{"compound": "ordered In0.25Al0.75P0.5As0.5", "space_group": "#115", "system": "neutral As on the Al site (next to 2 As and 2 P), 32-atom supercell, referenced to the pure elements", "method": "DFT (PBEsol)", "formation enthalpy [eV]": 2.34}
{"compound": "Fe8Si", "space_group": "I4/mmm", "system": "(101) surface, 9.3 Å film", "method": "DFT (LDA)", "average DOS within approximately ±0.2 eV of the Fermi level [states/eV per atom]": 1.469, "spin polarisation near the Fermi level [%]": -12.65, "highest spin moment of any atom [μ_B]": 2.507}